DFT results

Q: What does r²SCAN+rVV10 give for Sc3 Si1 Te2 (C2/m)?
A: The net magnetic moment is 0.00 μB/atom.